{"formula": "Zr-site Al in the TiN(111)/o-phase Hf0.5Zr0.5O2/TiN(111) capacitor enriched in O by 5.6 atoms/nm²", "case": "3.1 Å into the orthorhombic Hf0.5Zr0.5O2 from the electrode's terminating plane at interface 2, site bound to 6 O atoms, 6.3×10¹³/cm²", "xc": "r²SCAN", "remark": "one site in one model", "number of Bader electrons that the electrode gains from the defect": -0.38, "length of the Al atom's shortest bond, to O [Å]": 1.78, "Bader charge of the Al atom [e]": 2.57}
{"formula": "Al substituting for Hf in a stack of amorphous HfO2 sandwiched between TaN(001) electrodes", "case": "distance to the outermost electrode plane 2.4 Å, interface 1, neighbours: 1 N, 6 O, sheet density 8.0×10¹³ cm⁻²", "xc": "r²SCAN", "remark": "one site in one model; includes another atom's leaving its site", "number of Bader electrons that the electrode gains from the defect": 1.20, "length of the Al atom's shortest bond, to O [Å]": 1.76, "Bader charge of the Al atom [e]": 2.55}
{"formula": "interstitial nitrogen in a monoclinic HfO2(001) stack between TiN(111) electrodes", "case": "interface 1, 1.4 Å from the electrode's surface plane, 6.3×10¹³ /cm²", "xc": "HSE", "remark": "one site in one model", "number of Bader electrons that the electrode gains from the defect": -0.78, "Bader charge of the N atom [e]": -1.88}
{"formula": "an O vacancy in a stack of orthorhombic Hf0.5Zr0.5O2 between W(001) electrodes", "case": "4.0 Å from the electrode's outer plane at interface 2, in the orthorhombic Hf0.5Zr0.5O2, at a site bonded to 1 Hf + 2 Zr, 7.5×10¹³ per cm²", "xc": "LAK", "remark": "one site in one model; unstable Bader basins", "number of Bader electrons that the electrode gains from the defect": -0.01}